Simulation summary

Calculations on rhombohedral Sb (11-20) (No. 166) (4.4 Å thin film) with PBEsol+D3(BJ) yield a work function φ of 4.20 eV. In experiments on Sb (R-3m), the work function is 4.5 eV.

With PBE0, we obtain for a 2D form of Ti4N4Cl3Br (No. 42) (2-layer stack) (remark: doubtful) an electron affinity χ of 5.42 eV.

With HSE06@PBE, we obtain for RbBSe3 (010) (No. 14) (18.4 Å thin film) a valence band maximum below the vacuum level of 4.36 eV.

With HSE06@PBE, we obtain for the (010) surface of In2AlPAs2 (Cm) (6.2 Å film) an electron affinity χ of 4.50 eV.

Calculations on GeSn3O8 (No. 143) with HSE06@PBE yield a calculated band gap E_g of 3.74 eV.

Calculations on oxygen replacing phosphorus (site 1 of 3) in Al5GaP3As3 (No. 156) (on 1 of 9 sublattice sites) with r2SCAN meta-GGA yield a max. atomic spin moment m_s of 0.142 μ_B.

With DFT (PBE), we obtain for a thin (110)-oriented layer of AlTa (~12 Å slab cut parallel to {100} of the cubic parent structure, with Si occupying the outermost Al sites) a work function φ of 3.75 eV.

With DFT (PBEsol), we obtain for selenium replacing bromine in Cs2IBr (No. 139) (-0.8% biaxial strain in the (001) plane, 1/8 doping) a substitution energy of 3.04 eV.